Calculated properties

Within DFT-HSE06, a W-for-Hf substitution in hafnium oxide (Pca21) (charge -1, spin 3/2, about C1 symmetry, nucleus: O with 2 Hf at 2.01 to 2.11 Å and 1 W at 2.07 Å, 2.07 Å from the atom with the most spin) (remark: the electron may be partly the host's own) is found to have a ¹⁷O isotropic hyperfine coupling constant of -1.84 MHz, a ¹⁷O dipolar hyperfine coupling T (A∥ = a_iso + 2T) of 2.24 MHz, an integrated spin magnetization in the atom's Voronoi volume of 0.111 electrons and a PAW-sphere p spin population of the atom of 0.023 electrons.
Within PBEsol on HSE06 geometries, a Sc-for-Zr substitution paired with a Nb-for-Zr substitution in monoclinic zirconia (P21/c) (charge -1, spin 1/2, about C1 symmetry, nucleus: O with 3 Zr at 2.16 to 2.27 Å and 1 Nb at 2.17 Å, 2.17 Å from the atom with the most spin) is found to have a ¹⁷O isotropic hyperfine coupling constant of 2.33 MHz, a ¹⁷O dipolar hyperfine coupling T (A∥ = a_iso + 2T) of -3.62 MHz, a ¹⁷O quadrupolar coupling constant C_Q of -1.09 MHz and an integrated spin magnetization in the atom's Voronoi volume of 0.036 electrons.
Within DFT-HSE06, a Na-for-Al substitution in corundum (alumina) (charge +1, spin 3/2, about C3 symmetry, nucleus: O with 4 Al at 1.87 to 2.03 Å, 2.17 Å from the atom with the most spin, mean of 3 alike) (remark: the ground state is unsure) is found to have a ¹⁷O isotropic hyperfine coupling constant of -17.7 MHz, a ¹⁷O dipolar hyperfine coupling T (A∥ = a_iso + 2T) of -16.9 MHz, a ¹⁷O quadrupolar coupling constant C_Q of -5.47 MHz, a η of 0.68, an integrated spin magnetization in the atom's Voronoi volume of 0.302 electrons and a spin-up minus spin-down s occupation in the atom's PAW sphere of 0.009 electrons.